At the PET-OMat-S (machine-learned potential) level, hexagonal SrAu3Ga2 [P6/mmm] shows a GH of 22.26 GPa, a Young's modulus (Voigt–Reuss–Hill average) of 60.49 GPa, an elastic stiffness constant C11 of 88.08 GPa, an elastic stiffness constant C12 of 44.84 GPa, an elastic stiffness constant C13 of 69.28 GPa and an elastic stiffness constant C33 of 148.0 GPa.